Simulation summary

When Cu6TaTi2 (P6/mmm) (3 GPa) is calculated with r²SCAN, the electronic density of states near the Fermi level (within about 0.2 eV) is 0.459 states/eV per atom.

We ran r²SCAN on GaBi2SbTe6 (Pm) (ordered, space group Pm, 30% unlike pairs) and found that its electronic density of states near the Fermi level (within about 0.4 eV) is 0.167 states/eV per atom.

When PbZrO3 (P4mm) (on the lattice of PbSnO3) is calculated with LDA, the hole effective mass mh* harmonically averaged over directions is 0.504 m_e.

We ran WC on Ir3SmB (Pm-3m) and found that its total magnetic moment per atom is 1.0 Bohr magnetons per atom.

When silver(I) oxide (Ag2O) (R-3m) (+3.6% biaxial strain in (0001), no Poisson relaxation) is calculated with PET-MAD-S 1.6 (machine-learned potential), the energy relative to the unstrained structure is 20.85 meV per atom and the mean biaxial stress (tension positive) is 5.948 GPa.

When Mo2Y2O7 pyrochlore (uniaxial strain ε = +1.6% along [001]) is calculated with optPBE-vdW, the total magnetic moment per atom is 0.4 Bohr magnetons per atom.

When RhW5 (P4/mmm) is calculated with GGA-PBEsol, the cell volume per atom is 15 Å³ per atom.

We ran HSE on CrAsS2 (C2/m) (fixed CrSbS2 cell) and found that its total magnetic moment per atom is 0.0 Bohr magnetons per atom.

When magnesium sesquicarbide (Mg2C3) (Pnnm) is calculated with TPSS, the calculated direct band gap is 2.728 eV.

When MnIrO4 (P21) (on the lattice of MnCoO4) is calculated with LDA, the electronic density of states near the Fermi level (within about 0.4 eV) is 0.471 states/eV per atom, the spin polarization near the Fermi level is 28.13 % and the maximum site-projected spin moment is 2.468 μB.

When SrAg2F8 (I422) is calculated with vdW-DF-cx (remark: without LO-TO splitting), the highest Γ-point phonon frequency is 549 cm-1.

We ran SevenNet-0 (machine-learned potential) on RhZnF6 (R-3) and found that its cell volume per atom is 13 Å³ per atom.

When Si2C3 (C2/m) (uniaxial strain ε = +2% along [100]) is calculated with GFN1-xTB (tight binding), the cell volume per atom is 11 Å³ per atom.

We ran r²SCAN on TiNbInC (P-3m1) (on the lattice of HfNbInC) and found that its nearest-neighbor distance averaged over all atoms is 2.428 Å and its average distance from the Ti site to its 3 nearest neighbors is 2.174 Å.

When anti-CdI2-type tantalum hemicarbide is calculated with PET-MAD-S 1.6 (machine-learned potential), the C44 is 100.5 GPa, the Voigt-Reuss-Hill Poisson ratio ν_VRH is 0.285, the polycrystalline longitudinal sound velocity is 5.244 km s⁻¹, the transverse sound velocity vt of the polycrystalline aggregate is 2.874 km s⁻¹ and the Debye temperature from elastic wave velocities is 397.5 K.

When LaBiCu2O4 (P-3m1) (on the lattice of LaYCu2O4) is calculated with r²SCAN, the me* is 0.80 m_e.

When Fe3Mn13 (Amm2) is calculated with GGA-PBEsol (remark: doubtful), the ΔHf is 0.0 eV/atom.

When Ba2SrAl2SnSe9 (P-3m1) is calculated with N12, the cell volume per atom is 26 Å³ per atom.

We ran r²SCAN on Al7As3Bi4 (R3m) and found that its ΔHf is -0.2 eV/atom.

When Bi2NiMn6 (P-62m) (biaxial ε∥ = -1%, (10-10) plane) is calculated with HSE03 (remark: doubtful), the spin polarization near the Fermi level is 18.99 %.

We ran r²SCAN on W2AlInO8 (P-3m1) and found that its strong optical absorption onset E_onset at 10 μm⁻¹ is 4.158 eV, its reflectivity at 589 nm is 11.91 %, its n at 589 nm is 2.054, its optical extinction coefficient at a wavelength of 589 nm is 0.000 and its n at 193 nm is 1.997.

We ran LDA on CN (Pnnm) (4 GPa) (remark: doubtful: the k-points may have missed a band edge, or a crossing of bands) and found that its me* is 1.02 m_e.

We ran PET-OMAD-S (machine-learned potential) on Hf2Si3Ge (Amm2) and found that its lowest zone-center optical phonon frequency (negative if imaginary) is 102.3 cm-1.

When BiAuNa2 (Cmcm) is calculated with GGA-PBEsol, the cell volume per atom is 26 Å³ per atom.